Calculated properties

Calculations on monoclinic ordered Sn₀.₃₇₅Ge₀.₆₂₅ (Cm) with LAK yield a theoretical band-gap energy of 0.0 eV. With mBJ, we obtain for TaNb3P4 (P1) (P1 order with 44% unlike pairs) a theoretical band-gap energy of 0.0 eV.